Simulation summary

Crystal	Space group	System	Method	Remark	Result
MnCl₂Br₂	P1̄, no. 2	Re atom occupying a Mn lattice site (Re_{Mn}), 1 in 6	r2SCAN+rVV10	-	calculated HOMO-LUMO energy gap ΔE_HL 0.170 eV
Sn₅Ge₇Si₄	P3m1, no. 156	In atom occupying a Sn lattice site (In_{Sn}) (next to 4 Ge), 1 in 15	r2SCAN+rVV10	-	calculated HOMO-LUMO energy gap ΔE_HL 0.000 eV
Bi₃O₄Br	P4/mmm, no. 123	Ge atom occupying a Bi lattice site (Ge_{Bi}) (8-fold site), 1 in 12	GW (G0W0 from HSE06)	-	calculated HOMO-LUMO energy gap ΔE_HL 1.370 eV
3R beta-CuCNS	R3m, no. 160	Te atom occupying a Cu lattice site (Te_{Cu}), 1 in 8	PBEsol0	-	calculated HOMO-LUMO energy gap ΔE_HL 1.800 eV; total spin magnetic moment of the cell 1 Bohr magnetons
CdHgSe₂	P3m1, no. 156	neutral Cd-on-Hg antisite (Cd_{Hg}) (site 2 of 3), 36-atom cell	r2SCAN+D4	-	calculated HOMO-LUMO energy gap ΔE_HL 0.158 eV
TlSe-type InGaTe₂	I4/mcm, no. 140	Pb atom occupying an In lattice site (Pb_{In}), 1 in 8	SOGGA11	doubtful: it relaxed to a cell whose proportions differ from the given one's by over 8%	calculated HOMO-LUMO energy gap ΔE_HL 0.000 eV
Cd₂GeAs₄	Pnma, no. 62	Pb atom occupying an As lattice site (Pb_{As}) (3-fold site), 1 in 16	DFT (LDA)	doubtful: the k-points may have missed a band edge, or a crossing of bands	calculated HOMO-LUMO energy gap ΔE_HL 0.000 eV
SnGe₂SSe₂	P1, no. 1	neutral S-on-Se antisite (S_{Se}) (site 4 of 4), 36-atom cell	DFT (r2SCAN)	doubtful: the k-points may have missed a band edge, or a crossing of bands	calculated HOMO-LUMO energy gap ΔE_HL 0.109 eV
Cs₂As₃	Fmmm, no. 69	Pb atom occupying an As lattice site (Pb_{As}) (site 2 of 2), 1 in 18	DFT (PBEsol)	doubtful: the moment doesn't fit the electron count, so bands are partly filled on this k-mesh	calculated HOMO-LUMO energy gap ΔE_HL 0.000 eV
Si₂GeSn	P3̄m1, no. 164	Bi atom occupying a Ge lattice site (Bi_{Ge}), 1 in 8	BLYP	-	calculated HOMO-LUMO energy gap ΔE_HL 0.000 eV
stannite copper zinc germanium selenide	-	Mg atom occupying a Zn lattice site (Mg_{Zn}), 1 in 4	DFT (LDA)	-	calculated HOMO-LUMO energy gap ΔE_HL 0.000 eV
benitoite-type BaSi₄O₉	-	Ir atom occupying a Si lattice site (Ir_{Si}) (4-fold site), 1 in 8	DFT (PBEsol)	-	calculated HOMO-LUMO energy gap ΔE_HL 0.561 eV